First-principles data

When ML WS2 contacted by NiSi2 (110) is calculated with r²SCAN+rVV10 with HSE06 band edges (remark: this method failed a lab check: a barrier's change between two contacts, against spectra), the n-type Schottky barrier is 0.975 eV and the p-type Schottky barrier is 1.09 eV.
We ran r²SCAN+rVV10 on the bcc Cs (110)/trigonal La2O2S (01-11) interface and found that its shortest interfacial contact distance is 3.10 Å and its interfacial dipole shift is 0.197 eV.
We ran r²SCAN+rVV10 with HSE06 band edges on Fm-3m NaBr(100) on Pmmm KAuO2(010) and found that its valence band step from KAuO2 to NaBr is -2.66 eV and its conduction band step from KAuO2 to NaBr is -0.227 eV.
When the cubic LaH2 (111)/cubic LaRh2 (111) interface is calculated with r²SCAN+rVV10, the interfacial work of separation is 1.94 J m⁻², the shortest interfacial contact distance is 1.69 Å and the work function of LaH2 minus that of LaRh2 is -0.544 eV.